Computed values

Compound & Symmetry & System & Method & D(E) averaged from about 0.4 eV below to about 0.4 eV above E$_{F}$ [states/eV per atom] \\
\hline
orthorhombic Zr$_{2}$NiSi$_{3}$ & Fmmm, No. 69 & substitutional scandium on the zirconium site (next to 2 Ni and 10 Si), 1 of 8 replaced & r2SCAN+SOC & 0.293 \\